DFT results

SnSi3 in P-4m2 (at 0.5 GPa) was studied in SG4, where its volume equals 22.9 Å³ per atom.